Calculated properties

Task: estimate the HISS result for a chromium atom occupying a cadmium lattice site in zincblende CdTe (total magnetic moment 4 μB for q = 0 and 5 μB for q = -1) (remark: the carrier changes its orbital on the way; such barriers missed their lab check, and real ones can be far lower).
Answer: classical activation energy for electron capture at charge 0, from the CC diagram 0.02 eV and Marcus barrier for conduction-band electron capture by the 0 charge state 0.02 eV

Q: What does HSE06 hybrid DFT give for a nickel atom occupying a zirconium lattice site in baddeleyite (ZrO2) (total magnetic moment 2 μB for q = +2 and 1 μB for q = +1, metastable configuration at q = +2) (remark: the same atoms are lower as another defect; the host also self-traps holes; from an extrapolated curve; such barriers missed their lab check, and real ones can be far lower)?
A: The classical hole trapping barrier from configuration-coordinate potential energy curves, defect charge +1 before capture is 0.15 eV and the Marcus hole-capture barrier, q = +1 is 0.17 eV.

Q: What does DD-r2SCAN give for a vacant hafnium site next to a tungsten atom occupying a hafnium lattice site in monoclinic HfO2 (total magnetic moment 2 μB for q = +2 and 1 μB for q = +1) (remark: the same atoms are lower as another defect; the pair isn't bound at some charges; the host also self-traps holes; such barriers missed their lab check, and real ones can be far lower)?
A: The classical hole trapping barrier from configuration-coordinate potential energy curves, defect charge +1 before capture is 0.00 eV and the Marcus hole-capture barrier, q = +1 is 0.00 eV.

Task: estimate the HISS result for Zn on Ga's site next to a vacancy of N in wurtzite GaN (P63mc) (net spin 1 μB at charge +1 and 0 μB at charge 0) (remark: one charge is never the lowest (negative U); such barriers missed their lab check, and real ones can be far lower).
Answer: classical activation energy for electron capture at charge +1, from the CC diagram 0.76 eV, Marcus barrier for conduction-band electron capture by the +1 charge state 0.73 eV, classical hole trapping barrier from configuration-coordinate potential energy curves, defect charge 0 before capture 0.04 eV and Marcus hole-capture barrier, q = 0 0.03 eV

Task: estimate the r2SCAN meta-GGA result for a bismuth atom occupying a lanthanum lattice site in A-La2O3 (total magnetic moment 1 μB for q = +1 and 0 μB for q = 0) (remark: one charge is never the lowest (negative U); the host also self-traps holes; from an extrapolated curve; such barriers missed their lab check, and real ones can be far lower).
Answer: classical hole trapping barrier from configuration-coordinate potential energy curves, defect charge 0 before capture 0.03 eV and Marcus hole-capture barrier, q = 0 0.04 eV

Task: estimate the HSE06 hybrid DFT result for a vacant gallium site next to a hafnium atom occupying a gallium lattice site in monoclinic Ga2O3 (Ga sites with 4 O ligands, mean bond length 1.84 Å, and 4 O ligands, mean bond length 1.84 Å, net spin moment 2 μB when the charge is 0 and 1 μB when it is -1) (remark: it has rearranged away from the named sites; one charge is never the lowest (negative U); the carrier changes its orbital on the way; the host also self-traps holes; from an extrapolated curve; such barriers missed their lab check, and real ones can be far lower).
Answer: classical hole trapping barrier from configuration-coordinate potential energy curves, defect charge -1 before capture 0.09 eV

Q: What does DD-r2SCAN give for a native silicon interstitial next to antimony at a substitutional site in Si-I (total magnetic moment 0 μB for q = +1 and 1 μB for q = 0, metastable configuration at q = +1) (remark: it has rearranged away from the named sites; such barriers missed their lab check, and real ones can be far lower)?
A: The classical hole trapping barrier from configuration-coordinate potential energy curves, defect charge 0 before capture is 0.07 eV and the Marcus hole-capture barrier, q = 0 is 0.05 eV.

Task: estimate the r2SCAN meta-GGA result for an osmium atom occupying an aluminum lattice site in wurtzite AlN (P63mc) (total magnetic moment 1 μB for q = 0 and 2 μB for q = -1) (remark: such barriers missed their lab check, and real ones can be far lower).
Answer: classical activation energy for electron capture at charge 0, from the CC diagram 0.33 eV and Marcus barrier for conduction-band electron capture by the 0 charge state 0.30 eV

Task: estimate the DD-r2SCAN result for Sb on Zn's site in wurtzite ZnO (P63mc) (net spin 0 μB at charge +3 and 1 μB at charge +2, in a metastable form at charge +3) (remark: one charge is never the lowest (negative U); such barriers missed their lab check, and real ones can be far lower).
Answer: classical hole trapping barrier from configuration-coordinate potential energy curves, defect charge +2 before capture 0.06 eV

Q: What does HISS give for a vacant silicon site next to antisite carbon on the silicon sublattice in 4H-SiC (hexagonal and quasi-cubic Si sites, net spin 2 μB at charge 0 and 3 μB at charge -1, metastable configuration at charge 0) (remark: may be a broken-symmetry spin state; the spin is unsure; such barriers missed their lab check, and real ones can be far lower)?
A: The classical hole trapping barrier from configuration-coordinate potential energy curves, defect charge -1 before capture is 2.06 eV and the Marcus hole-capture barrier, q = -1 is 2.24 eV.

Q: What does HSE06 hybrid DFT give for a gold atom occupying a titanium lattice site in tetragonal SrTiO3 (I4/mcm) (total magnetic moment 0 μB for q = -1 and 1 μB for q = -2) (remark: one charge is never the lowest (negative U); depends on the cell's size; may include a distortion of the host itself; such barriers missed their lab check, and real ones can be far lower)?
A: The classical activation energy for electron capture at charge -1, from the CC diagram is 0.04 eV, the Marcus barrier for conduction-band electron capture by the -1 charge state is 0.03 eV and the Marcus hole-capture barrier, q = -2 is 0.31 eV.

Task: estimate the r2SCAN meta-GGA result for a silicon atom occupying an aluminum lattice site in α-Al2O3 (total magnetic moment 1 μB for q = 0 and 0 μB for q = -1, metastable configuration at q = -1) (remark: one charge is never the lowest (negative U); such barriers missed their lab check, and real ones can be far lower).
Answer: classical activation energy for electron capture at charge 0, from the CC diagram 0.08 eV and Marcus barrier for conduction-band electron capture by the 0 charge state 0.08 eV

Q: What does HSE06 hybrid DFT give for Zn on Y's site in cubic Y2O3 (Ia-3) (on the Y site with 6 O neighbours at a mean 2.28 Å, net spin 1 μB at charge 0 and 0 μB at charge -1) (remark: the same atoms are lower as another defect; the carrier changes its orbital on the way; the host also self-traps holes; from an extrapolated curve; such barriers missed their lab check, and real ones can be far lower)?
A: The classical hole trapping barrier from configuration-coordinate potential energy curves, defect charge -1 before capture is 0.00 eV.

Task: estimate the HSE06 hybrid DFT result for a zirconium–oxygen divacancy in ordered Hf0.5Zr0.5O2 (Pc) (O site, 1 Hf + 2 Zr neighbours at a mean 2.11 Å, net moment 0 μB at charge -2 and 1 μB at charge -3) (remark: such barriers missed their lab check, and real ones can be far lower).
Answer: classical activation energy for electron capture at charge -2, from the CC diagram 0.07 eV and Marcus barrier for conduction-band electron capture by the -2 charge state 0.07 eV

Q: What does r2SCAN meta-GGA give for an iron atom occupying a titanium lattice site in rutile TiO2 (total magnetic moment 4 μB for q = 0 and 5 μB for q = -1) (remark: the carrier changes its orbital on the way; depends on the cell's size; the host also self-traps holes; from an extrapolated curve; such barriers missed their lab check, and real ones can be far lower)?
A: The classical hole trapping barrier from configuration-coordinate potential energy curves, defect charge -1 before capture is 0.04 eV.

Q: What does HSE06 hybrid DFT give for a silicon atom occupying a gallium lattice site next to a nitrogen atom occupying an oxygen lattice site in indium gallium zinc oxide InGaZnO4 (P2/m) (cation-ordered structure, O site coordinated by 2 Ga + 2 Zn (mean distance 2.03 Å), total magnetic moment 1 μB for q = +3 and 0 μB for q = +2) (remark: the pair isn't bound at some charges; such barriers missed their lab check, and real ones can be far lower)?
A: The classical activation energy for electron capture at charge +3, from the CC diagram is 0.08 eV and the classical hole trapping barrier from configuration-coordinate potential energy curves, defect charge +2 before capture is 0.16 eV.